{"formula": "amorphous Si3N4 with 4.3 NH2 and 4.3 NH per nm²", "case": "etch step (*N)3SiF + H2O(g) → (*N)2SiF(OH) + *NH (H2O breaking the Si-N back bond), at the Si that starts bonded to F at 1.61, N at 1.74, N at 1.74 and N at 1.75 Å, whose 1.74 Å bond breaks, 1.16 nm² cell", "xc": "HSE06-D3(BJ)//r2SCAN+rVV10", "remark": "one patch of a glass that a learned potential made; one site of one small amorphous model; the surface is metastable, as it has a lower form", "calculated pre-reaction bandgap of the thin slab with surface states [eV]": 4.51, "pre-reaction highest occupied energy level of the slab with respect to vacuum [eV]": -5.37, "position of the slab's lowest empty level prior to reaction, with the vacuum level set to zero [eV]": -0.86, "calculated electronic band gap of the thin slab in the transition structure, with surface states included [eV]": 4.38}
{"formula": "HfCl4 adsorbate on the clean (111) surface of aluminum", "case": "coverage 0.91 per nm², intact", "xc": "r2SCAN+rVV10", "d_min(Hf_ads-Al_surf) [Å]": 2.90, "d_min(Cl_ads-Al_surf) [Å]": 2.36, "maximum adsorption-induced Hf–Cl bond length change [Å]": 0.247}
{"formula": "O-loss channel forming AsBr3⁻ in DEA to gaseous AsOBr3", "xc": "r2SCAN-D4//ωB97X-D3(BJ)", "remark": "not checked against measurements", "thermochemical onset at 0 K [eV]": 1.02}
{"formula": "vacancy-compensated Mg-doped ZrO2 (monoclinic, P21/c) with 3.12% Mg on cation sites and 1.56% vacancies on O sites", "case": "clamped to the polar phase's (001) plane at -1% biaxial strain, in its own lowest orientation, one quasi-random Zr31MgO63 cell", "xc": "r2SCAN+rVV10", "remark": "not checked against measurements", "ΔE vs. polar Pca21 film [meV per formula unit]": -24.8}
{"formula": "NiCl2(10-14) surface", "case": "reaction Ni(PF3)* + PF3(g) → Ni(PF3)2* at a top Ni atom (originally bonded to 5 Cl), 1.44 nm² cell", "xc": "rev-vdW-DF2//r2SCAN+rVV10", "remark": "not checked against measurements; another spin state is close in energy", "ligand-uptake reaction energy [eV]": 0.50}
{"formula": "bixbyite indium sesquioxide", "case": "N_O-V_In, charge +2, on the In site with 6 O at 2.13 to 2.23 Å", "xc": "DFT (r2SCAN)", "remark": "such values missed their lab check", "initial-state chemical shift of the oxygen 1s binding energy for one atom 1.9 Å from the centre of the defect, referenced to the perfect lattice [eV]": 3.54, "initial-state chemical shift of the oxygen 1s binding energy for one atom 2.0 Å from the centre of the defect, referenced to the perfect lattice [eV]": 3.57, "O 1s binding energy shift from the defect-free crystal in the initial-state approximation, for one atom 2.5 Å from the defect centre (lower value of 2 site types at this distance) [eV]": 0.06, "initial-state ΔEB(O 1s) w.r.t. perfect crystal (one atom at r = 2.5 Å from defect center, higher-valued of 2 site types at this r) [eV]": 0.21, "O 1s binding energy shift from the defect-free crystal in the initial-state approximation, for one atom 3.2 Å from the defect centre (lower value of 2 site types at this distance) [eV]": -0.50, "initial-state ΔEB(O 1s) w.r.t. perfect crystal (one atom at r = 3.2 Å from defect center, higher-valued of 2 site types at this r) [eV]": 1.06}
{"formula": "CH3 adsorbate on the Al/Ni-terminated NiAl(110) facet", "xc": "rev-vdW-DF2", "remark": "this method missed its lab check", "ΔE_ads (negative for stable adsorption) [eV]": -1.69, "formation energy (reference species: CH4(g), H2(g)) [eV]": 0.77}
{"formula": "hexagonal Nb5Ge3", "case": "r2SCAN structure", "xc": "hybrid DFT (HSE06)", "ballistic-limit conductance per cross-sectional area, current crossing the (0001) plane [×10¹⁵ S/m²]": 0.316, "ballistic-limit conductance per cross-sectional area, current crossing the (10-10) plane [×10¹⁵ S/m²]": 0.220, "ballistic-limit conductance per cross-sectional area, current crossing the (11-20) plane [×10¹⁵ S/m²]": 0.220, "ballistic-limit conductance per cross-sectional area, current crossing the (10-11) plane [×10¹⁵ S/m²]": 0.286}
{"formula": "rhombohedral indium monoselenide", "case": "P_i, in the growth that favours it most, with chemical potentials relative to the elements of -0.13 eV for P", "xc": "r2SCAN+rVV10 with HSE06 band edges", "remark": "a lower state may be missing; not checked against measurements", "defect formation energy of the +1 charge state for EF at the valence band edge [eV]": 1.80, "defect formation energy of the 0 charge state for EF at the valence band edge [eV]": 2.07, "defect formation energy of the -1 charge state for EF at the valence band edge [eV]": 2.75, "formation energy for EF in the middle of the band gap [eV]": 2.07}
{"formula": "SiH2I2 surface species on NiSi(010) with Ni and Si in the outermost layer (axis lengths b < a < c)", "xc": "optB88-vdW//rev-vdW-DF2", "remark": "the same calculation in rev-vdW-DF2 missed its lab check on binding energies; some starts fell apart, so it may be short-lived", "harmonic free energy of adsorption at 10 Pa and 200 °C [eV]": 0.12, "harmonic free energy of adsorption at 10 Pa and 300 °C [eV]": 0.39, "harmonic free energy of adsorption at 10 Pa and 400 °C [eV]": 0.65}
{"formula": "otherwise H-passivated Si(110) surface", "case": "reaction SiH2CH3* + H* → SiH2* + CH4(g) (elimination from an adsorbed fragment; the group's CH3 leaves with the other site's H) at two bonded surface atoms (Si-SiH2CH3 and Si-H), 1.25 nm² cell", "xc": "r2SCAN+rVV10", "remark": "not checked against measurements", "activation energy [eV]": 2.87}
{"formula": "CF3CHO(ads) on Rh(211)", "xc": "rev-vdW-DF2", "remark": "this method missed its lab check on binding energies", "harmonic free energy of adsorption at 10 Pa and 200 °C [eV]": -0.22, "harmonic free energy of adsorption at 10 Pa and 300 °C [eV]": 0.06, "harmonic free energy of adsorption at 10 Pa and 400 °C [eV]": 0.33}
{"formula": "interstitial O in a stack of monoclinic HfO2(001) sandwiched between TaN(001) electrodes", "case": "2.0 Å from the electrode's outer plane at interface 2, 7.5×10¹³ per cm²", "xc": "DFT (r2SCAN)", "remark": "one site in one model", "minimum bond length at the O atom (O–Hf bond) [Å]": 1.97}
{"formula": "W(CO)6 adsorbed on bare Mo(110)", "case": "coverage 0.89 per nm², intact", "xc": "rev-vdW-DF2", "remark": "partly dissociated, with a bond stretched by over 18%", "d_min(W_ads-Mo_surf) [Å]": 2.71}
{"formula": "Pt (platinum)", "sg": "#225", "case": "freestanding [110]-oriented nanowire, 0.46 nm in diameter,, 3 atoms per repeat", "xc": "r2SCAN on rescaled PBEsol geometries", "remark": "not checked against measurements", "energy per atom relative to the bulk crystal at 0 K [eV/atom]": 1.902, "excess energy normalized by the nominal surface area at 0 K [J m-2]": 2.28}
{"formula": "amorphous In-Ga-Zn-O (In:Ga:Zn = 1:3:2)", "case": "O atom (bonded to 3 Ga at 1.86 to 1.89 Å), defect-free, quenched sample 5", "xc": "r2SCAN with semicore states", "remark": "such values missed their lab check; a learned potential made the glass", "electric quadrupole coupling constant C_Q of the O-17 nucleus [MHz]": 6.20}